DFT results

Formula; Symmetry; System; Method; Remark; Result
monoclinic hafnium dioxide; No. 14; Mg_Hf–W_Hf complex; DFT-HSE06; "the host may rearrange around Mg_Hf–W_Hf(+2); shallow levels aren't counted"; highest stable charge 2 e
4H-carborundum; No. 186; B_Si–H_i complex; DFT-HSE06; shallow levels aren't counted; "highest stable charge 0 e; lowest stable charge -1 e"